Simulation summary

Ge3Si13 in #1, n-type conduction | r²SCAN+SOC (remark: The undoped crystal's own electrons and holes change the coefficient by 10 μV/K or more up to 10¹⁹ per cm³ at 900 K, and the second set's often at heavier doping and lower temperature too. Those values hang on the gap, and on giving electrons and holes the same relaxation time. r2SCAN usually makes a gap too narrow. HSE06 gives these bands a gap of 1.06 eV) | thermopower S with 1e+18 carriers/cm³ at 600 K -592 uV/K | thermopower S with 1e+19 carriers/cm³ at 600 K -401 uV/K | thermopower S with 1e+20 carriers/cm³ at 600 K -212 uV/K | thermopower S with 1e+21 carriers/cm³ at 600 K -75 uV/K
rosiaite-type calcium metaantimonate, at 300 kelvin | r²SCAN | median speed of the phonons responsible for heat conduction along the hardest heat-flow direction 1.8 km s⁻¹ | median lifetime of heat-carrying phonons along the direction of lowest thermal conductivity 18 ps
CaCu2O4 in #53, n-type conduction | r²SCAN+SOC (remark: The undoped crystal's own electrons and holes change the coefficient by 10 μV/K or more up to 10¹⁸ per cm³ at 900 K, and the second set's often at heavier doping and lower temperature too. Those values hang on the gap, and on giving electrons and holes the same relaxation time. r2SCAN usually makes a gap too narrow. HSE06 gives these bands a gap of 2.52 eV) | thermopower S with 1e+18 carriers/cm³ at room temperature -698 uV/K | thermopower S with 1e+19 carriers/cm³ at room temperature -500 uV/K | thermopower S with 1e+20 carriers/cm³ at room temperature -305 uV/K | thermopower S with 1e+21 carriers/cm³ at room temperature -129 uV/K
TiTa3C4 in #221 | r²SCAN | average phonon frequency of the Ti atoms 262 cm⁻¹ | average phonon frequency of the Ta atoms 145 cm⁻¹ | average phonon frequency of the C atoms 603 cm⁻¹
SiS2 (silicon disulfide) in #33 | r²SCAN | 1D u_rms(Si) at 0 K 0.049 angstrom | 1D u_rms(S) at 0 K 0.056 angstrom
fergusonite neodymium niobate, at 300 kelvin | r²SCAN | grain-interior phonon thermal conductivity parallel to a at 100 nm grain size 3.1 W/(m·K) | lattice thermal conductivity along the b axis within a single 100 nm grain 2.5 W/(m·K) | lattice thermal conductivity along the c axis within a single 100 nm grain 3.5 W/(m·K)
Li4PbO4 in Cmcm | r²SCAN | 1D u_rms(Li) at 0 K 0.078 angstrom | 1D u_rms(Pb) at 0 K 0.032 angstrom | 1D u_rms(O) at 0 K 0.058 angstrom
HfZrRh2Sb2 in #160 | r²SCAN | u_rms,∥c(Hf, 298 K) 0.061 angstrom | root-mean-square displacement of hafnium perpendicular to the c axis at 298 K 0.061 angstrom | u_rms,∥c(Zr, 298 K) 0.061 angstrom | root-mean-square displacement of zirconium perpendicular to the c axis at 298 K 0.061 angstrom | u_rms,∥c(Rh, 298 K) 0.063 angstrom | root-mean-square displacement of rhodium perpendicular to the c axis at 298 K 0.063 angstrom
MnTa2S6 in #12 | r²SCAN+rVV10 | 1D u_rms(Mn) at 0 K 0.046 angstrom | 1D u_rms(Ta) at 0 K 0.031 angstrom | 1D u_rms(S) at 0 K 0.048 angstrom
Cs2HgSe2 in #55, n-type conduction | r²SCAN+SOC | thermopower S with 1e+18 carriers/cm³ at 600 K -532 uV/K | thermopower S with 1e+19 carriers/cm³ at 600 K -336 uV/K | thermopower S with 1e+20 carriers/cm³ at 600 K -167 uV/K | thermopower S with 1e+21 carriers/cm³ at 600 K -80 uV/K
LiSrB3S6 in Cc | r²SCAN (remark: signs depend on the cell's orientation) | piezoelectric stress constant (e31) -0.10 C/m2 | piezoelectric stress constant (e32) -0.02 C/m2 | piezoelectric stress constant (e33) -0.04 C/m2 | piezoelectric stress constant (e35) 0.00 C/m2
perovskite potassium magnesium trifluoride, n-type conduction | HSE06+SOC | thermopower S with 1e+18 carriers/cm³ at 600 K -498 uV/K | thermopower S with 1e+19 carriers/cm³ at 600 K -302 uV/K | thermopower S with 1e+20 carriers/cm³ at 600 K -127 uV/K